Computed values

Formula & Space group & Case & Functional & Result \\
\hline
tetragonal Sr$_2$AuGa$_3$Sn$_4$ & P-4m2 & 197Au nuclear gamma resonance (NGR) spectrum & r2SCAN meta-GGA & quadrupole splitting ΔE$_Q$ of Au -0.79 mm/s; EFG V$_{zz}$ (Au) -7.44 ×10²¹ V/m²; EFG asymmetry (Au) 0.00 \\
tetragonal Hf$_4$GaGe & I422 & - & r2SCAN meta-GGA & first (lowest) plasmon energy 17.05 eV; width of the photon-energy range with hyperbolic dispersion 0.00 eV \\